| Compound | Symmetry | Functional | Remark | Result |
|---|---|---|---|---|
| IrO2Cl | Cmcm | r²SCAN | the magnetic order is undecided | largest atomic moment 0.09 μB; magnetisation 0.05 T; size of the spin polarisation at Fermi level 7 %; lead of parallel spins over the best other order 0.0 meV per magnetic atom |
| KNa2PO4 | I-42m | r2SCAN+rVV10 | - | calculated band gap 5.07 eV |